DFT results

## Co2Ni5Al7 in P2/m, +2.4% biaxial strain in the (010) plane
MACE-MPA-0 (machine-learned potential) results
E$_{strain}$: 8.464 meV per atom
half-trace of the in-plane stress tensor (compression negative): 4.740 GPa

## FeCo$_{2}$Ni in P3m1, No. 156
GGA-PBE results
mean atomic volume: 11.1 Å³ per atom